Simulation summary

r²SCAN run on ThAl3 in P63/mmc finished: formation enthalpy = -0.43 eV/atom; vs experiment: formation enthalpy -26.7 kcal/mol, or -0.289 eV/atom (298 K)
r2SCAN+rVV10 run on monoclinic Pt3SnBi5 in P2/m, no. 10 finished: cell volume per atom = 25.8 Å3/atom
r2SCAN+U run on CoO2H in R-3m finished: valence-band hole effective mass within the ab plane = 3.0 mₑ, hole effective mass along [001] = 2.7 mₑ
r2SCAN+rVV10 shifted to the HSE06 gap run on monoclinic Ba3Ga2Sb4 in C2/c, no. 15 finished: theoretical absorption edge offset above Eg = 0.53 eV, direct absorption onset at α = 10 μm⁻¹ = 1.68 eV, direct optical absorption coefficient α at λ = 589 nm = 27 per μm, maximum theoretical PV efficiency for a 0.5-micrometer-thick absorber (direct absorption only) = 18.7 %
r²SCAN run on Y4MnOSe6 in P63mc finished: volumetric mass density = 5.71 g cm⁻³
r²SCAN run on monoclinic BaY3Ir in P21/m, no. 11 finished: theoretical E_gap with SO coupling = 0.00 eV
r²SCAN run on monoclinic Pd5Cu2Zn2 in Cm, no. 8 finished: Pd 4d orbital occupancy per atom = 9.5, normalized first moment of the occupied Pd 4d projected density of states about EF = -2.77 eV, Cu 3d orbital occupancy per atom = 9.8, normalized first moment of the occupied Cu 3d projected density of states about EF = -2.40 eV, Zn 3d orbital occupancy per atom = 10, normalized first moment of the occupied Zn 3d projected density of states about EF = -7.26 eV
r²SCAN run on triclinic AgTiF6 in P-1, no. 2 finished: conduction-band effective mass = 18.00 mₑ
r²SCAN run on tetragonal Zr4NiIr in I422, no. 97 finished: Vzz(Zr) = -8.80 ×10²¹ V/m², EFG asymmetry parameter η at the Zr site = 0.99, magnitude of the Zr quadrupole coupling constant = 37.4 MHz, highest zero-field quadrupole resonance frequency of the Zr nuclei = 9.93 MHz, Vzz(Ni) = -1.18 ×10²¹ V/m², EFG asymmetry parameter η at the Ni site = 0.00
r²SCAN run on monoclinic Zr2Ti4Ga3N3 in C2/c, no. 15 finished: average volume of zirconium atoms by Bader partitioning = 14.7 Å3, average volume of titanium atoms by Bader partitioning = 9.6 Å3, average volume of gallium atoms by Bader partitioning = 20.4 Å3, average volume of nitrogen atoms by Bader partitioning = 11.6 Å3
r²SCAN run on Mg4Ir3Cu in I4/mmm finished: Ir 5d orbital occupancy per atom = 8.7, normalized first moment of the occupied Ir 5d projected density of states about EF = -2.00 eV, Cu 3d orbital occupancy per atom = 9.8, normalized first moment of the occupied Cu 3d projected density of states about EF = -2.89 eV
r2SCAN+rVV10 run on monoclinic Ac4B4Br5 in C2/m, no. 12 finished: light transmittance τv of a 10 nm layer = 62 %, hyperbolic bandwidth = 0.57 eV, mean imaginary part of the interband dielectric function from 800 to 2500 nm = 7.0